Calculated properties

Formula  Space group  Functional  Mean distance from Ta to its 4 nearest neighbours [Å]
Ta₃Nb₃C₄  No. 38  DFT-r2SCAN  2.379